When the adsorbed product of the step O-H* + Ir(EtCp)(cod) → O-Ir(cod)* + EtCpH (cod = 1,5-cyclooctadiene) on α-cristobalite SiO2(101) with 4.9 single silanols per nm² (coverage 0.61 per nm²) is calculated with r²SCAN on r²SCAN+rVV10 geometries (remark: the product may have lower forms), the vacuum level (VL) shift due to the adsorbate, referenced to the adsorbate-free surface is -0.47 eV.

When intact adsorbed H2O on amorphous Al2O3 with 7.2 F per nm² (coverage 0.90 per nm²) is calculated with r²SCAN on r²SCAN+rVV10 geometries (remark: one small patch, and a learned potential made the glass; the surface is metastable, as it has a lower form; a bond of the surface opens), the vacuum level (VL) shift due to the adsorbate, referenced to the adsorbate-free surface is -0.50 eV.